{"compound": "hexagonal KZn4BiO3", "space_group": "P-6m2", "method": "MACE-MPA-0 (machine-learned potential)", "shear modulus (VRH average) [GPa]": 20.14, "isotropic Young's modulus in the Voigt–Reuss–Hill (VRH) scheme [GPa]": 52.46, "elastic tensor component C11 [GPa]": 103.4, "elastic tensor component C12 [GPa]": 54.87, "elastic tensor component C13 [GPa]": 22.27, "elastic tensor component C33 [GPa]": 45.07}
{"compound": "orthorhombic CdZn2HgSe2Te2", "space_group": "Cmm2", "method": "SevenNet-0+D3(BJ) (machine-learned potential)", "shear modulus (VRH average) [GPa]": 11.72, "isotropic Young's modulus in the Voigt–Reuss–Hill (VRH) scheme [GPa]": 32.57, "VRH Poisson's ratio": 0.390, "polycrystalline longitudinal sound velocity [km s⁻¹]": 3.229, "speed of sound (shear waves, polycrystal) [km s⁻¹]": 1.372, "Debye temperature derived from elastic moduli [K]": 151.0}
{"compound": "tetragonal ZrTaC2", "space_group": "P4/mmm", "method": "PET-OMat-S (machine-learned potential)", "shear modulus (VRH average) [GPa]": 186.8, "isotropic Young's modulus in the Voigt–Reuss–Hill (VRH) scheme [GPa]": 454.1, "elastic tensor component C11 [GPa]": 498.0, "elastic tensor component C12 [GPa]": 180.0, "elastic tensor component C13 [GPa]": 114.7, "elastic tensor component C33 [GPa]": 581.6}
{"compound": "CuAu-type InGaP2", "method": "GFN1-xTB (tight binding)", "shear modulus (VRH average) [GPa]": 32.26, "isotropic Young's modulus in the Voigt–Reuss–Hill (VRH) scheme [GPa]": 84.23, "elastic tensor component C11 [GPa]": 120.8, "elastic tensor component C12 [GPa]": 38.39, "elastic tensor component C13 [GPa]": 57.20, "elastic tensor component C33 [GPa]": 102.8}
{"compound": "trigonal HgZn3S3Se", "space_group": "P3m1", "method": "PET-OMat-S+D3(BJ) (machine-learned potential)", "shear modulus (VRH average) [GPa]": 26.60, "isotropic Young's modulus in the Voigt–Reuss–Hill (VRH) scheme [GPa]": 70.31, "elastic tensor component C11 [GPa]": 98.82, "elastic tensor component C12 [GPa]": 49.79, "elastic tensor component C13 [GPa]": 42.43, "elastic tensor component C33 [GPa]": 126.5}
{"compound": "trigonal GaBiO4", "space_group": "P3121", "method": "SevenNet-l3i5 (machine-learned potential)", "shear modulus (VRH average) [GPa]": 4.45, "isotropic Young's modulus in the Voigt–Reuss–Hill (VRH) scheme [GPa]": 12.23, "elastic tensor component C11 [GPa]": 18.96, "elastic tensor component C12 [GPa]": 14.62, "elastic tensor component C13 [GPa]": 10.42, "elastic tensor component C33 [GPa]": 42.21}
{"compound": "4H-Ge", "method": "vdW-DF-cx", "shear modulus (VRH average) [GPa]": 39.07, "isotropic Young's modulus in the Voigt–Reuss–Hill (VRH) scheme [GPa]": 97.40, "elastic tensor component C11 [GPa]": 118.2, "elastic tensor component C12 [GPa]": 38.01, "elastic tensor component C13 [GPa]": 30.70, "elastic tensor component C33 [GPa]": 141.6, "experiment": "Ge (Fd-3m): shear modulus 54.5 GPa (isotropic aggregate from single-crystal elastic constants), Young's modulus 131.6 GPa (isotropic aggregate from single-crystal data)"}
{"compound": "monoclinic Hf2ZrWN4", "space_group": "P2/m", "method": "PET-OMat-S (machine-learned potential)", "shear modulus (VRH average) [GPa]": 112.2, "isotropic Young's modulus in the Voigt–Reuss–Hill (VRH) scheme [GPa]": 296.8, "VRH Poisson's ratio": 0.322, "polycrystalline longitudinal sound velocity [km s⁻¹]": 5.840, "speed of sound (shear waves, polycrystal) [km s⁻¹]": 2.991, "Debye temperature derived from elastic moduli [K]": 443.5}